DFT-LDA gives γ-GaSe (space group R3m) an enthalpy of formation of -0.57 eV atom⁻¹. In experiments on GaSe (phase not stated), the formation enthalpy is -161.2 kJ/mol.
WC predicts that CdHgTe2 (space group P3m1) (remark: doubtful: it includes the strain energy of another functional's geometry) has an enthalpy of formation of -0.22 eV atom⁻¹.
DFT (PBE) predicts that 4H-silicon carbide (started as P63mc (form 1)) has an enthalpy of formation of -0.27 eV atom⁻¹. In experiments on it, the formation enthalpy is -66.6 kJ/mol, or -0.345 eV/atom (4H).
r2SCAN meta-GGA predicts that MoRuN₂ (space group Pnnm, No. 58) (remark: doubtful: it includes the strain energy of another functional's geometry) has an enthalpy of formation of -0.01 eV atom⁻¹.